DFT results

With r2SCAN, we obtain for the fcc Cu Σ33(118)/[1-10] symmetric tilt boundary (remark: not checked against measurements; a lower structure may exist; may depend on the cell's size) a W_sep (to plain, relaxed crystal faces) of 2.96 J/m2.
Calculations on hcp Zr (10-16)[1-210] symmetric tilt grain boundary with r2SCAN (remark: not checked against measurements; r2SCAN puts another bulk phase lower) yield a W_sep (to plain, relaxed crystal faces) of 2.95 J/m2.